loss of one O atom from adsorbed MoO$_{2}$I$_{2}$ to the Mo(110) surface, leaving MoOI$_{2}$* and O*, at a C$_{2}$H$_{5}$ precoverage of 3.6 per nm², surface cell area 1.12 nm² / rev-vdW-DF2 (remark: the layer rearranges into a higher form than its reference, and a lower one may exist) / stretched Mo-O bond length in the TS geometry (bond breaking): 2.59 Å / rigid-slab imaginary frequency at the first-order saddle point, given as a positive number: 68 1/cm / net Bader charge on the adsorbate in the activated complex: -2.13 e / ΔZPE‡ (forward): -0.02 eV